Computed values

reaction Hf(CH3)2Cp2* → Hf(CH2)(CH3)Cp2* + H* on Hf/N-terminated HfN(100) by r²SCAN+rVV10//rev-vdW-DF2 (remark: the same calculation in rev-vdW-DF2 missed its lab check; the barrier may be too low, as DFT didn't follow the whole path) -> transition-state energy relative to the gas-phase reactant -0.28 eV